Computed values

According to r2SCAN, hexagonal ZnPtTi in #189 has a width of hyperbolic range of 0.00 eV and a mean interband ε2 from 800 to 2500 nm of 34.

At the r2SCAN level, Hf2AgZn6 in P6/mmm shows a width of hyperbolic range of 0.00 eV and a mean interband ε2 from 800 to 2500 nm of 33.